## InGaZnO$_{4}$ in a low-density amorphous state at 4.75 g/cm³, O atom (bonded to 2 Ga and 1 Zn; 2.68 Å from the defect) at interstitial H (charge -1; as H on metal; nearest metals Ga at 1.7 Å, Zn at 1.8 Å, Ga at 3.1 Å, In at 3.4 Å and In at 3.5 Å)
r²SCAN results
remark: not checked against measurements; a learned potential made the glass; usually not the lowest form at this charge; without the cell's charged background, about 0.2 eV higher per unit of positive charge; with the core hole its sign may differ
initial-state O 1s core-level binding energy shift relative to the O average in the defect-free film: -0.35 eV
O 1s binding energy shift without final-state effects, relative to the same atom in the absence of the defect: -0.42 eV